First-principles data

| formula | symmetry | system | theory | remark | isotropic ¹⁷O hyperfine coupling a [MHz] | axial ¹⁷O hyperfine coupling b (A∥ = a + 2b) [MHz] |
|---|---|---|---|---|---|---|
| α-quartz SiO2 | P3221 | interstitial F next to interstitial H, charge +1, spin 1/2, about C1 symmetry, nucleus: O with 2 Si at 1.69 to 1.81 Å, with the most spin | r²SCAN on HSE06 geometries | HSE06, which gave the structure, may spread the hole too far; in a test radical the isotropic part was over 25% off the all-electron value | -96.4 | -118 |